Computed values

amorphous La–Te–O (16.2 at.% La, 19.8 at.% Te and 64 at.% O)
functional: r2SCAN+rVV10
remark: a learned potential made the glass
density: 5.633 g/cc
modulus of elasticity: 49.0 GPa
⟨CN_cation⟩: 5.36
average bond length: 2.294 Å
formation energy E_f: -2.28 eV/atom